Ba2 O10 W3 (#12) / r²SCAN+U / elastic constant C$_{46}$: -0.4 GPa
In1 Sr1 Zn3 (#107) / DFT (r2SCAN) / theoretical bandgap energy: 0.00 eV
LiMnAlH6 (P21/c) / hybrid DFT (HSE06) / theoretical bandgap energy: 2.69 eV
Ba2VO4 (I4/mmm) / r²SCAN+U / total magnetic moment per atom: 0.00 μB per atom
Nd3NiGaS7 (P63) / DFT (r2SCAN) / avg. Bader charge (Nd): 1.99 e / avg. Bader charge (Ni): 0.82 e / avg. Bader charge (Ga): 1.32 e / avg. Bader charge (S): -1.16 e
C$_{9}$H$_{9}$ClN$_{2}$O$_{2}$ (#2) / r²SCAN+rVV10 / m$_{e}$* (8° from c*): 1.5 m_0 / effective mass m$_{n}$* for electrons 18° away from [110]: 6.9 m_0 / effective mass m$_{n}$* for electrons 13° away from [1−10]: 12 m_0
Ga3 La2 Pd4 Sc1 (#115) / DFT (r2SCAN) / elastic constant C$_{11}$: 116 GPa / elastic constant C$_{12}$: 81.2 GPa / elastic constant C$_{13}$: 92.2 GPa / elastic constant C$_{33}$: 126 GPa / elastic constant C$_{44}$: 26.3 GPa / elastic constant C$_{66}$: 20.0 GPa
SrCa2VCl8 (P2/m) / r²SCAN+U+rVV10 / E$_{f}$: -2.44 eV per atom
Au1 Cu1 Ti2 (#99) / DFT (r2SCAN) / absorptive part of the interband relative permittivity at 3 eV: 15 / absorptive part of the interband relative permittivity at 5 eV: 10
Rb3Mn2PaO8 (C2) / r²SCAN+U / E$_{f}$: -2.29 eV per atom
K2 Mn2 S6 U1 (#12) / DFT (r2SCAN) / total magnetic moment per atom: 0.91 μB per atom
Fe1 Nb5 W4 (#123) / DFT (r2SCAN) / 4d-projected local density of states at the Fermi level per eV per niobium atom: 0.47 / 5d-projected local density of states at the Fermi level per eV per tungsten atom: 0.47 / 3d-projected local density of states at the Fermi level per eV per iron atom: 0.57
Ni7 V1 (#225) / DFT (r2SCAN) / plasma frequency ω$_{p}$: 3.44 eV / RMS Fermi velocity: 2.38 ×10⁵ m/s / product of resistivity and mean free path: 11.7 ×10⁻¹⁶ Ω m² / transport spin polarization: -8 %
CoNi2Pt (I-4m2) / DFT (r2SCAN) / DOS at E$_{F}$ with SOC: 0.99 per eV per atom / E$_{coh}$ with spin-orbit coupling: 4.81 eV per atom
Gd1 Li1 Sr1 Te3 (#63) / r²SCAN+rVV10 shifted to the HSE06 gap / refractive index n$_{a}$ at 589 nm: 3.23 / n (E ∥ b, λ = 589 nm): 3.00 / refractive index for 589 nm light polarised parallel to the c-axis: 3.01
Ag1 F6 Ni1 Y1 (#163) / r²SCAN+U / E above hull: 120 meV atom⁻¹ / mass density: 4.58 g/cm³
Li2SrSiTe4 (I-42m) / r²SCAN+rVV10 / E above hull: 0.0 meV atom⁻¹ / cohesive energy: 3.50 eV per atom / mass density: 4.48 g/cm³ / formation enthalpy with spin-orbit coupling: -0.987 eV per atom
Br8 Mn3 Tl2 (#12) / r²SCAN+U+rVV10 / electron effective mass m* along a direction tilted 11° from the reciprocal axis a*: 3.4 m_0 / electron effective mass along a direction 11° from [001]: 5.0 m_0 / electron effective mass along [010]: 7.4 m_0
Au1 Cu1 Ga2 Y1 (#129) / DFT (r2SCAN) / DOS at E$_{F}$ with SOC: 0.43 per eV per atom
ordered Hf$_{0.5}$Zr$_{0.5}$Au$_{3}$ (#12) / DFT (r2SCAN) / DOS at E$_{F}$ with SOC: 0.49 per eV per atom
Al1 Co1 Fe7 Nb3 (#156) / DFT (r2SCAN) / electric field gradient (EFG) V$_{zz}$ at cobalt nuclei: -7.86 ×10²¹ V/m² / electric field gradient asymmetry η at the cobalt nucleus: 0.00 / Co quadrupolar coupling magnitude: 79.8 MHz / highest NQR transition frequency for Co: 17.1 MHz / electric field gradient (EFG) V$_{zz}$ at aluminum nuclei: -0.17 ×10²¹ V/m² / electric field gradient asymmetry η at the aluminum nucleus: 0.00
Ag2 Se2 Sr1 (#139) / DFT (r2SCAN) / hydrostatic pressure coefficient of the energy gap: 38.0 meV/GPa / theoretical slope of E$_{g}$ versus the natural logarithm of volume: -2.15 eV / theoretical dE_g^dir/d ln V: -2.76 eV / K: 56.5 GPa
Mg1 O6 Pd1 Rh2 (#65) / hybrid DFT (HSE06) / theoretical bandgap energy: 0.00 eV
Ga (#2) / DFT (r2SCAN) / L* value: 94 / CIELAB a*: -1 / yellowness (b*): -1 / CIELAB chroma C*: 2